Simulation summary

rhombohedral LaAlO3 (R-3c), Sr on La's site next to interstitial H, in its lowest form at each charge | HSE06 (remark: rough, as the host's stress is far from linear; the pair may not be bound; depends on the cell's size; not checked against measurements) | pressure coefficient of the transition level's height above the valence band (0/-2) 12 meV/GPa | pressure coefficient of the transition level's depth below the conduction band (0/-2) -22 meV/GPa